Within harmonic transition-state theory on RPBE//rev-vdW-DF2, the reaction Rh(acac)(cod)* + H* → Rh(cod)* + Hacac* on Rh(100) (Hacac: acetylacetone (enol), acac: acetylacetonate, cod: 1,5-cyclooctadiene) (remark: the saddle is only one stage's, and another may be higher; DFT didn't follow the whole path) is found to have a log10(kf/s⁻¹) at 200 °C, per site at unit coverages of 4.0, a log10(kf/s⁻¹) at 300 °C, per site at unit coverages of 5.7, a log10(kf/s⁻¹) at 400 °C, per site at unit coverages of 6.8 and a log10 of the reverse rate constant in s⁻¹ at 300 °C, per site at unit coverages of -0.8. the reaction Al(N(CH3)2)3* → Al(N(CH3)2)2* + N(CH3)2* on Al-terminated θ-CuAl2(001) precovered with 3.3 (Cp) per nm² (1.83 nm² cell) was studied in harmonic transition-state theory on optB88-vdW//rev-vdW-DF2 (remark: the same calculation in rev-vdW-DF2 missed its lab check on clean surfaces' barriers; the surface itself rearranges; the layer rearranges into a higher form than its reference, and a lower one may exist; the search may have missed a lower arrangement of the layer; may be too fast, as any rise to the separated fragments isn't counted), where its log10 of the forward rate constant in s⁻¹ at 200 °C equals -5.5, its log10 of the forward rate constant in s⁻¹ at 300 °C equals -2.7, its log10 of the forward rate constant in s⁻¹ at 400 °C equals -0.7 and its log10 of the reactive uptake coefficient at 300 °C, excluding site blocking by the layer equals -10.0. Within harmonic transition-state theory on optB88-vdW//rev-vdW-DF2, CH₃CCHC(CH₃)O(a) → CH₃CCHCCH₃(a) + O(a) on the Al-terminated (101̄1) face of Ni₂Al₃ (remark: the same calculation in rev-vdW-DF2 missed its lab check on barriers) is found to have a log10 of the forward rate constant in s⁻¹ at 200 °C of 11.0, a log10 of the forward rate constant in s⁻¹ at 300 °C of 11.4, a log10 of the forward rate constant in s⁻¹ at 400 °C of 11.6 and a log10 of the reverse rate constant in s⁻¹ at 300 °C, per site at unit coverages of -3.5. the reaction Ru(cod)(CO)3* + O* → Ru(cyclo[CCH2CH2CHCHCH2CH2CH])(CO)3* + OH* on Ru(0001) precovered with 7.5 O per nm² (1.59 nm² cell, cod: 1,5-cyclooctadiene) was studied in harmonic transition-state theory on rev-vdW-DF2 (remark: this method missed its lab check on clean surfaces' barriers; a ligand is bound by another atom than usual; may be too fast, as any rise to the separated fragments isn't counted), where its log10(kf/s⁻¹) at 200 °C, per site at unit coverages equals -4.5, its log10(kf/s⁻¹) at 300 °C, per site at unit coverages equals -1.4 and its log10(kf/s⁻¹) at 400 °C, per site at unit coverages equals 0.8.